Computed values

We ran DFT (PBEsol) on a (010) film of Sr2FeTaO6 (about 11 Å thick) (remark: not the ground state) and found that its lattice parameter a is 5.607 Å, its length of lattice vector b is 9.682 Å, its average nearest-neighbor distance is 2.020 Å and its height difference Δz between the highest and lowest atoms is 10.37 Å. When nitrogen-site carbon (C_N) (next to 3 Hf and 3 Zr) in hafnium zirconium niobium nitride (HfZr2NbN4) (R-3m) (6.25% C doping) is calculated with r2SCAN meta-GGA, the lattice parameter a is 3.211 Å, the unit cell dimension c is 31.36 Å, the average bond length at the dopant site (6 nearest neighbors) is 2.252 Å and the relative variation of the volume per atom is 0.644 %. We ran r2SCAN meta-GGA on Hg2STe (Fdd2) and found that its lattice parameter a is 8.858 Å, its length of lattice vector b is 8.859 Å, its unit cell dimension c is 12.46 Å, its mass per unit volume is 7.620 g/cm^3, its average nearest-neighbor distance is 2.652 Å and its average nearest-neighbor distance around S (CN = 4) is 2.593 Å. When zinc cadmium mercury selenide (Zn2CdHgSe4) (I-42m) is calculated with HSE06 hybrid DFT, the lattice parameter a is 5.902 Å, the unit cell dimension c is 11.97 Å, the mass per unit volume is 6.047 g/cm^3, the average nearest-neighbor distance is 2.530 Å and the average nearest-neighbor distance around Se (CN = 4) is 2.571 Å.